Computed values

Calculations on Al2VTi (P4/mmm, tetragonal) with PET-MAD-S 1.6 (machine-learned potential) yield an E_f of -0.35 eV/atom. With PET-OMat-S (machine-learned potential), we obtain for Ag5Li3 (P3m1, trigonal) an E_f of -0.09 eV/atom.